r²SCAN+rVV10 gives the SnGe$_4$Se$_5$ (11$\bar{2}$0) surface [R3m] an ionization potential of 5.0 eV.
DFT (r2SCAN) predicts that the pyrochlore scandium disilicate (110) surface has an ionization potential of 6.4 eV.